First-principles data

formula	case	functional	remark	log10 of the forward rate constant in s⁻¹ (200 °C)	log10 of the forward rate constant in s⁻¹ (300 °C)	log10 of the forward rate constant in s⁻¹ (400 °C)
the reaction Rh(CH2CHCHCH2)(Cp)* → Rh(Cp)* + CH2CHCHCH2* on Rh(111) precovered with 1.9 (Cp) per nm²	1.57 nm² cell	harmonic transition-state theory on RPBE//rev-vdW-DF2	an adsorbate's ring lies on the surface, and has nearly left its metal; an adsorbed state may be short-lived; the barrier may be too high, as the path starts above the reactants' lowest state; DFT didn't follow the whole path; may be too fast, as any rise to the separated fragments isn't counted; the reactant is unbound in this method, so this means little	-3.1	-0.4	1.5